Calculations on a neutral Li interstitial in SnGe4Si in C2 (24-atom cell, from the pure elements) with DFT-PBEsol yield an E<sub>f</sub> of 0.1 eV. With DFT-PBE, we obtain for SnSi<sub>3</sub>C<sub>2</sub>Ge<sub>2</sub> in P3m1 (remark: without LO-TO splitting) a highest phonon wavenumber at q = 0 (without LO–TO splitting) of 715 1/cm. Calculations on an atomically thin sheet of MgMnZn<sub>2</sub>Cl<sub>8</sub> with DFT-PBE yield a highest zone-center phonon frequency of the computed cell of 308.9 1/cm, a largest atomic spin magnetic moment of 4.361 μ_B and an enthalpy of mixing from the two-dimensional end members MnZnCl<sub>4</sub> and MgZnCl<sub>4</sub> of the same structure type of -0.159 meV per atom. Calculations on an atomically thin sheet of ordered Sn<sub>0.5</sub>Ge<sub>0.5</sub>Se in Pmc2<sub>1</sub> (layer count 1) with rev-vdW-DF2 yield a formation energy per atom of -0.2 eV atom⁻¹. With DFT-PBEsol, we obtain for an ordered Ge<sub>0.125</sub>Si<sub>0.875</sub>(010) slab in Cmm2 (film thickness: 9.5 Å, termination: H) a conduction band minimum below the vacuum level of 3.9 eV. Calculations on a BaNi<sub>2</sub>As<sub>2</sub>(001) slab in C2/m (7.8 Å slab) with DFT-PBEsol yield an electronic density of states near the Fermi level (within about 0.2 eV) of 0.601 states/eV per atom. Calculations on an atomically thin sheet of ordered CrI<sub>1.5</sub>Br<sub>1.5</sub> with hybrid DFT (HSE06) yield a largest atomic spin magnetic moment of 3.144 μ_B. Calculations on ZrRuO4 in Cmmm with DFT (r2SCAN) yield a largest atomic spin magnetic moment of 1.149 μ_B. Calculations on ordered GaTe<sub>0.5</sub>Se<sub>0.5</sub> in P3m1 with DFT (LDA) yield a formation energy per atom of -0.4 eV atom⁻¹. Calculations on a Pb<sub>3</sub>Sn<sub>2</sub>SSe<sub>4</sub>(11-20) slab in R3m (6.4 Å slab) with DFT-PBEsol yield a calculated VBM–CBM gap of 0.3 eV. With DFT-PBEsol, we obtain for Cd<sub>2</sub>HfTiO<sub>6</sub> in R3 an ε(0) of 39. With DFT-PBE, we obtain for a neutral Cu vacancy in Al<sub>2</sub>Cu in P-3m1 (27-atom host supercell, Cu-rich regime) an E<sub>f</sub> of 0.8 eV. Calculations on a GaAl<sub>4</sub>PAs<sub>4</sub>(11-20) slab in R3m (4.0 Å slab) with PBEsol0 yield a conduction band minimum below the vacuum level of 3.2 eV. Calculations on P replacing O (site 2 of 6) in Bi<sub>2</sub>Ti<sub>4</sub>O<sub>11</sub> in C2/m (doped with 9.09% phosphorus) with DFT-PBEsol (remark: doubtful) yield a net spin magnetisation per cell of 0.333 μ_B and a largest atomic spin magnetic moment of 0.087 μ_B. Calculations on a ScAlP<sub>2</sub>(11-20) slab in P3m1 (4.0 Å slab) with DFT-PBEsol yield a calculated VBM–CBM gap of 1.7 eV. Calculations on a neutral Ti-on-Zr antisite (site 2 of 2) in Zr2TiPtSi4 in Pm (32-atom cell) with DFT-PBE yield an electronic density of states near the Fermi level (within about 0.4 eV) of 0.561 states/eV per atom. With DFT-PBE, we obtain for a Cu<sub>3</sub>Zn(11-20) slab in R-3m (6.4 Å slab) a calculated VBM–CBM gap of 0.0 eV. With DFT (LDA), we obtain for an YSc<sub>2</sub>AlN<sub>4</sub>(11-20) slab in R3m (8.0 Å slab) (remark: doubtful: it includes the strain energy of another functional's geometry) a surface energy per unit area of 2.6 J m-2. With SCAN, we obtain for a neutral S vacancy (site 1 of 3) in NbMo2S3Se3 in P3m1 (36-atom cell) an electronic density of states near the Fermi level (within about 0.4 eV) of 0.240 states/eV per atom. Calculations on CuGaW2O8 in C2/c with DFT-PBEsol yield a calculated VBM–CBM gap of 0.8 eV. Calculations on Bi replacing Pt (next to 6 Se) in PtSSe in P3m1 (on 1 of 8 sublattice sites) with PBE+D3(BJ) yield a lattice parameter a of 3.661 Å, a c-axis length of 10.51 Å, an average of the 6 shortest interatomic distances from the doping site of 2.775 Å and a relative variation of the volume per atom of 3.144 %. With DFT (LDA), we obtain for a NbWO<sub>4</sub>(010) slab in Cmmm (14.1 Å slab) a vacuum work function of 5.2 eV. Calculations on Cd<sub>3</sub>ZnTeSe<sub>3</sub> in Amm2 with DFT-PBEsol yield a volume per atom of 28 A^3/atom. Calculations on Cl substituting for S in 2H-MoS2 in P63/mmc (under +1.5% of biaxial strain in the (0001) plane, 1 in 16) with GFN1-xTB (tight binding) yield a calculated E<sub>LUMO</sub> − E<sub>HOMO</sub> of 0.000 eV. Calculations on a CsCl-type TiRu(110) slab (6.5 Å slab) with DFT-PBEsol yield an electronic density of states near the Fermi level (within about 0.2 eV) of 0.774 states/eV per atom. With r2SCAN+SOC, we obtain for Si replacing Ge in LaCu<sub>2</sub>Ge<sub>2</sub> in I4/mmm (doped with 25% silicon) an electronic density of states near the Fermi level (within about 0.4 eV) of 0.271 states/eV per atom. Calculations on ordered Cs<sub>0.75</sub>Rb<sub>0.25</sub>H in Pm-3m with DFT-PBEsol yield a mass per unit volume of 3.417 g cm⁻³, a mean NN distance of 3.095 Å, a lattice parameter a of 6.191 Å, a Rb–neighbour distance averaged over the 6 closest atoms of 3.095 Å and a Cs–neighbour distance averaged over the 6 closest atoms of 3.095 Å. Calculations on the (100) surface of ZrGa3 in I4/mmm (9.7 Å film) with DFT-PBEsol yield a surface energy per unit area of 1.7 J m-2. With DFT-PBE, we obtain for CsKTl2F6 in F-43m (remark: doubtful: the cell and its end members may not have kept one structure) an excess enthalpy over a mechanical mixture of Fm-3m CsTlF<sub>3</sub> and Fm-3m KTlF<sub>3</sub> of 1.408 meV per atom. With DFT (r2SCAN), we obtain for Al substituting for Si (site 3 of 3) in Sn2Ge3Si3 in P3m1 (8.33% Al) an electronic density of states near the Fermi level (within about 0.4 eV) of 0.082 states/eV per atom. With DFT-PBE, we obtain for Hf<sub>2</sub>SiGeO<sub>8</sub> in C222 an effective mass of electrons of 0.59 m_e. With PBE+D3, we obtain for GaBAl<sub>6</sub>N<sub>8</sub> in F-43m (remark: doubtful: it includes the strain energy of another functional's geometry) an excess enthalpy over a mechanical mixture of P-43m GaAl<sub>3</sub>N<sub>4</sub> and P-43m BAl<sub>3</sub>N<sub>4</sub> of 40.70 meV per atom.